Calculated properties

1. TlMnCl₃ (001) (space group #62), 7.2 Å thin film: r²SCAN+rVV10 maximum spin magnetic moment on a single atom 4.513 Bohr magnetons
2. Zr₂MoO₆ (space group #12): r²SCAN+rVV10 maximum spin magnetic moment on a single atom 1.772 Bohr magnetons
3. K₂VBr₆ (space group #12): TASK maximum spin magnetic moment on a single atom 1.277 Bohr magnetons
4. GdAlO₃ perovskite (100) (space group #62), 8.0 Å thin film: EV93 maximum spin magnetic moment on a single atom 6.757 Bohr magnetons